Calculated properties

Calculations on C22H18N4O6S2 (space group P21/c) (ε_[100] = +1%, uniaxial) with HSE06+D3 yield a theoretical energy gap of 2.11 eV.
With hybrid DFT (HSE06), we obtain for NaNbS2 (space group P-6m2) (-2% equibiaxial strain in (0001)) a theoretical energy gap of 1.06 eV.
With evGW0@r²SCAN, we obtain for Cd6S2SeTe3 (space group Cm) a theoretical energy gap of 1.29 eV.
Calculations on K2TeBr4I2 (space group C2/m) (ε_biax = -3% in the (010) plane, all other strains zero) with hybrid DFT (HSE06) yield a theoretical energy gap of 2.36 eV.
With HSE12, we obtain for NbCu3Al (space group Cmcm) a theoretical energy gap of 0.00 eV.
Calculations on C2H2N2O (space group Pnma) (external pressure of 1 GPa) with HSE06+D3 yield a theoretical energy gap of 5.34 eV.
With hybrid DFT (HSE06), we obtain for Hf2MnCdC (space group P4/mmm) a theoretical energy gap of 0.00 eV.
Calculations on Ga3BN2P2 (space group P3m1) (external pressure of 12 GPa) with DFT-PBEsol yield a theoretical energy gap of 0.00 eV.
Calculations on Tl2SiS3 (space group C2/m) (on the lattice of Cs2SiS3) with HSE12s yield a theoretical energy gap of 3.27 eV. Experiment gives unstrained Tl2SiS3 (P-1) a band gap of 2.6 eV.
With DFT-PBEsol, we obtain for MnAu4Cd3 (space group I4/mmm) a theoretical energy gap of 0.00 eV.
Calculations on lanthanum yttrium oxide (space group R-3) (-0.75% equibiaxial strain in (11-20)) with rev-vdW-DF2 yield a theoretical energy gap of 3.98 eV.
Calculations on CsZnCdBO3Cl2 (space group R3) (external pressure of 0.5 GPa) with DFT (r2SCAN) yield a theoretical energy gap of 3.66 eV.